DFT results

## Lu2S3 in Fddd
r2SCAN meta-GGA results
calculated energy band gap: 2.02 eV
expt.: Lu2S3 (corundum, R-3c): band gap = 3.18 eV

## C14 Co<sub>3</sub>W<sub>2</sub>Si
r2SCAN meta-GGA results
density ρ: 13.43 g/cm³
formation energy ΔE<sub>cp</sub> relative to the most competing phases: 23 meV/atom
cohesion energy: 5.96 eV/atom
total DOS at the Fermi energy: 0.87 per eV per atom